Simulation summary

AlB2-type molybdenum diboride(11-20) slab, slab thickness = 13.6 Å by LDA (remark: doubtful: it includes the strain energy of another functional's geometry) → surface energy σ 2.82 J m-2
gallium(III) telluride(11-20) slab (space group No. 166), slab thickness = 8.1 Å by GGA-PBEsol → surface energy σ 0.27 J m-2
HfZr3 (space group P-6m2), (11-20) surface, 7.9 Å film by SevenNet-0 (machine-learned potential) → surface energy σ 1.55 J m-2
Nb4CN2(100) slab (space group No. 119), slab thickness = 6.6 Å by PET-OMat-S (machine-learned potential) → surface energy σ 1.47 J m-2
zincblende indium arsenide(110) slab (space group No. 216), slab thickness = 6.6 Å by RPBE (remark: doubtful: it includes the strain energy of another functional's geometry) → surface energy σ 0.38 J m-2 [measured: surface energy 0.43 J/m² (single crystal, (110) face, indentation)]
hcp Ru (space group P63/mmc), (11-20) surface, 5.4 Å film by EAM (force field) → surface energy σ 3.16 J m-2
orthorhombic nickel monosilicide(100) slab (space group No. 62), slab thickness = 7.6 Å by GGA-PBEsol → surface energy σ 2.42 J m-2
ordered CoP0.5As0.5(010) slab (space group No. 31), slab thickness = 15.6 Å by GGA-PBE (remark: doubtful: it includes the strain energy of another functional's geometry) → surface energy σ 1.63 J m-2
Ga3Sb2P(010) slab (space group No. 44), slab thickness = 18.7 Å by PET-OMat-S (machine-learned potential) → surface energy σ 0.43 J m-2
Ga2AlP3 (gallium aluminum phosphide) (space group No. 156), (11-20) surface, slab thickness = 9.7 Å by GGA-PBE → surface energy σ 0.80 J m-2
Na4SbVAs4 (space group I222), (010) surface, 14.0 Å film by PET-MAD-S 1.6 (machine-learned potential) → surface energy σ 0.37 J m-2
AlGaAs2 (space group P3m1), (11-20) surface, 16.0 Å film by GGA-PBEsol → surface energy σ 0.68 J m-2
ordered Mg0.25Cd0.25Zn0.5O(010) slab (space group No. 38), slab thickness = 8.0 Å by PET-OMat-S (machine-learned potential) → surface energy σ 1.81 J m-2
rutile vanadium dioxide(100) slab, slab thickness = 11.3 Å by GGA-PBEsol → surface energy σ 0.70 J m-2
NaGeN(11-20) slab (space group No. 186), slab thickness = 4.7 Å by GGA-PBE → surface energy σ 0.63 J m-2
ordered MgS0.5Se0.5(11-20) slab (space group No. 156), slab thickness = 4.1 Å by GGA-PBEsol (remark: doubtful: it includes the strain energy of another functional's geometry) → surface energy σ 0.49 J m-2